First-principles data

Compound & Space group & Case & Method & Remark & Result \\
\hline
non-crystalline In–Ga–Zn oxide with [In]:[Ga]:[Zn] = 10:1:1 & - & Zn atom (bonded to 4 O; 3.68 Å from the defect) at an O vacancy (charge 0; the missing O was bonded to 3 In and 1 Zn; nearest metals In at 2.1 Å, In at 2.1 Å, Zn at 2.6 Å, In at 2.9 Å and Zn at 3.7 Å) & HSE06 on r²SCAN geometries & such values missed their lab check; a learned potential made the glass & quadrupole coupling C_Q of ⁶⁷Zn 22.6 MHz \\
perovskite SrZrO$_{3}$ supercell of 8 formula units with 1 Zr replaced by Y and another 1 by Nb & - & lowest-energy configuration found, relaxed to zero stress, space group P$\bar{1}$ & r²SCAN+rVV10 & not checked against measurements & effective coordination number of Zr 6; largest displacement of Zr from its ideal site 0.00 Å; mean bond length of Nb 2.002 Å; shortest bond of Nb 1.957 Å; effective coordination number of Nb 5.9; largest displacement of Nb from its ideal site 0.00 Å \\
non-crystalline In–Ga–Zn oxide with [In]:[Ga]:[Zn] = 4:1:1 & - & In atom (neighbours O at 2.07, 2.11, 2.12 and 2.29 Å; H at 2.40 Å; nearest metal Zn at 2.90 Å; 1.94 Å from the defect) at an O vacancy with one H 3.5 Å away (charge 0; as H on metal; the missing O was bonded to 2 In, 1 Ga and 1 Zn; the metals nearest to the vacant site are Zn at 1.9 Å, In at 1.9 Å, Zn at 2.7 Å, In at 2.7 Å and In at 3.5 Å) & r²SCAN & a learned potential made the glass; it may ionize in a larger cell; this form is never the stable one in HSE06 & net s spin on the atom (in its PAW sphere) 0.049 electrons; net p spin on the atom (in its PAW sphere) 0.041 electrons; net d spin on the atom (in its PAW sphere) 0.011 electrons \\
ordered Mg$_{0.5}$Zn$_{0.5}$O & No. 26 & F interstitial defect ($\mathrm{F_{i}}$), alloy with ordered site occupancies & DD-RSH-CAM & a lower state may be missing; the guest may have taken a host atom's site; the host's gap may be too wide; this method missed its lab check & transition level above valence band (+1/-1) 3.00 eV; transition level below conduction band (+1/-1) 2.73 eV \\
freestanding (001)-oriented HfO$_{2}$ thin film 6 cation layers thick, cut from the ferroelectric orthorhombic Pca2_1 phase & - & polar axis c, 1×2 cell, with 2 × (OH⁻ added on the positive face and H⁺ added on the negative face), doped with 1 Y for Hf and 1 interstitial H per 52 Å² cell, dopants in the middle layers & r²SCAN+rVV10 & not checked against measurements; includes a rearrangement of a face & solution energy (taking up bixbyite Y2O3 and H2O and giving off monoclinic HfO2) -0.224 eV per Y \\
amorphous-phase GeO$_{2}$ & - & reaction Ge-O + HCl → Ge-Cl + H-O of one molecule with one Ge-O bond, bare site, one Ge–O bond (1.75 Å, Ge–O–Ge angle 119°) chosen for a low-lying TS, with 4 O around the Ge to be attacked and 2 Ge around the leaving O & r²SCAN+rVV10 & a learned potential made the glass & Bader charge of the attacked Ge 2.51 e; Bader charge of the leaving O -1.24 e \\
non-crystalline In-Zn oxide of metal composition In:Zn = 1:5 & - & Zn atom (with a share of the trapped electrons; neighbours O at 1.95 and 1.95 Å; nearest metal In at 2.60 Å; 4.07 Å from the defect) at interstitial H (charge -1; as a hydroxyl; nearest metals Zn at 2.5 Å, Zn at 2.5 Å, Zn at 2.6 Å, Zn at 2.7 Å and In at 2.9 Å) & LAK ΔSCF on r²SCAN geometries & not checked against measurements; a learned potential made the glass; it may ionize in a larger cell; metals trap two of the electrons, and in HSE06 such forms are almost never as stable as charge +1; includes a lasting rearrangement of the glass; without the cell's charged background, about 0.2 eV higher per unit of positive charge & core-level Zn 2p binding-energy shift (relative to its element's mean in the defect-free film) 0.08 eV \\
Mo & Im-3m & Mn-C pair (Mn on Mo's site and interstitial C), 108-site supercell, 3.52 Å apart, sharing 2 host neighbours, C beside 6 Mo & r²SCAN & not checked against measurements; the functionals find different magnetic states; this functional magnetizes the host in some of these cells, perhaps spuriously; the interaction reaches far, so further shells and periodic images may matter & binding energy (positive if they attract) 0.128 eV \\
IGZO & No. 10 & vacancy–Sn complex ($\mathrm{V_{Ga}}$–$\mathrm{Sn_{Ga}}$), ordered-cation model, N↑ − N↓ equivalent to 1 μB at q = -1 and 0 μB at q = -2 & DD-r²SCAN & one charge is never the lowest (negative U) & transition level above valence band (-1/-2) 1.96 eV; transition level below conduction band (-1/-2) 2.12 eV \\
initially bare Cu(110), then modified (added Br: 5.6 per nm²) & - & recoil ejection of Br from the surface, kick along the outward normal to the Br atom, which has 2 Br-Cu bonds to the surface and is outermost, 0.72 nm² cell at 0 K & r²SCAN molecular dynamics & this method missed its lab check on differences between elements' cohesive energies; may be off, as the trajectory didn't conserve energy well; from the kinematics of one elastic head-on hit from behind, so not a sputtering threshold & minimum He ion energy to give the threshold recoil 21.1 eV; minimum Ne ion energy to give the threshold recoil 5.96 eV; minimum Ar ion energy to give the threshold recoil 4.32 eV; minimum Kr ion energy to give the threshold recoil 3.84 eV; minimum Xe ion energy to give the threshold recoil 4.08 eV; minimum electron energy to give the threshold recoil 125 keV \\
a-SiC:H with 42 at.% H (modeled as Si$_{40}$C$_{44}$H$_{60}$) & - & reaction Si-CH3 + H2S → Si-SH + CH4 of one molecule with one Si-CH3 bond, at one 1.87 Å bond picked for a low transition state, with the attacked Si bonded to 1 H and 3 C, and the leaving C to 3 H and 1 Si at angles of 107°, 112° and 114° to the bond, at the transition state & r²SCAN+rVV10 & the glass is a bond-switching model & imaginary wavenumber with the rest of the glass held still 200 cm-1; distance from the attacked Si to the leaving C 2.48 Å; distance from the attacked Si to the molecule's S 3.14 Å; distance from the molecule's S to the transferred H 2.31 Å; distance from the leaving C to the transferred H 1.14 Å \\
zinc-blende boron phosphide & - & Se substituting for P ($\mathrm{Se_{P}}$), each chemical potential set to the energy per atom of the pure element & HSE06 & not checked against measurements & formation energy with Fermi level in mid gap 1.83 eV; most stable charge with Fermi level in mid gap 1 e; formation energy with Fermi level at valence band top (charge +1) 0.85 eV \\